Calculated properties

Calculations on hexagonal AlMgB4(11-20) (#191) (9.1-Å-thick slab) with PBEsol yield a density of states within about 0.2 eV of the Fermi level of 0.208 states/eV per atom.
Calculations on orthorhombic CoRh2W(010) (#40) (9.2-Å-thick slab) with PBEsol yield a density of states within about 0.2 eV of the Fermi level of 1.113 states/eV per atom and a spin polarisation near the Fermi level of 6.84 %.
Calculations on a (0001) film of Pt2AuSn4 (about 9 Å thick (on the ordered crystal's own axes), with Si for the outermost Sn) with MVS (remark: doubtful) yield a density of states within about 0.2 eV of the Fermi level of 0.489 states/eV per atom.
With r2SCAN, we obtain for a (001) thin film of BiNbZr3 (~11 Å thick, indexed on the ordered crystal's axes, outermost Bi replaced by As) a density of states within about 0.2 eV of the Fermi level of 1.037 states/eV per atom.
With HSE06, we obtain for trigonal Ag2PtMg6(10-11) (#164) (11.0-Å-thick slab) a density of states within about 0.2 eV of the Fermi level of 0.365 states/eV per atom.
With r2SCAN, we obtain for orthorhombic Ni2CoMo (#63) a density of states within about 0.2 eV of the Fermi level of 0.835 states/eV per atom.
Calculations on Ru5Ni2 (R-3m) with PBEsol yield a density of states within about 0.2 eV of the Fermi level of 1.299 states/eV per atom.
With HSE06, we obtain for tetragonal Ir5TiSc4(110) (#123) (4.4-Å-thick slab) (remark: doubtful) a density of states within about 0.2 eV of the Fermi level of 0.374 states/eV per atom.
Calculations on CuPt-ordered In0.5Ga0.5Sb with LDA yield a density of states within about 0.2 eV of the Fermi level of 0.036 states/eV per atom.
Calculations on hexagonal In3Pt2Ca3(10-10) (#189) (6.4-Å-thick slab) with vdW-DF-cx (remark: doubtful) yield a density of states within about 0.2 eV of the Fermi level of 0.764 states/eV per atom.
Calculations on tetragonal Al3Pd2Co (#123) with HSE06 yield a density of states within about 0.2 eV of the Fermi level of 0.292 states/eV per atom, a spin polarisation near the Fermi level of -20.45 % and a largest spin moment on one atom of 1.452 μB.
Calculations on tetragonal GaInYLa(110) (#99) (13.0-Å-thick slab) with PBEsol yield a density of states within about 0.2 eV of the Fermi level of 0.765 states/eV per atom.